{"formula": "intermetallic HfRh2Al5", "sg": "I4/mmm, no. 139", "case": "(100) facet, thickness t = 4.1 Å", "xc": "r2SCAN", "mean NN distance [Å]": 2.511, "slab thickness d between the centres of the outermost atoms [Å]": 2.083, "minimum nearest-neighbour distance [Å]": 2.442}
{"formula": "intermetallic MgMnAu14", "sg": "P4/mmm, no. 123", "case": "neutral point defect H_i, 32-atom host supercell", "xc": "r2SCAN+rVV10", "density of states N(E) averaged over approximately EF ± 0.4 eV [states/eV per atom]": 0.292, "spin polarization around the Fermi energy [%]": -8.34, "cell spin magnetic moment [μB]": 9.2, "maximum site-projected spin moment [μB]": 4.450}
{"formula": "Al2O3 (aluminum(III) oxide)", "sg": "C2/c, no. 15", "case": "(001) facet, thickness t = 11.6 Å", "xc": "HSE06", "calculated direct band gap [eV]": 5.464, "measured": "bulk Al2O3 (α, R-3c): band gap 8.8 eV (300 K)"}
{"formula": "MoS3SeTa", "sg": "R3m, no. 160", "case": "neutral point defect v_Se, 24-atom host supercell", "xc": "vdW-DF-C09", "remark": "doubtful: the cells may differ in a second way, such as a distortion that only some of them made, so their differences needn't come from the stated change", "density of states N(E) averaged over approximately EF ± 0.4 eV [states/eV per atom]": 0.473}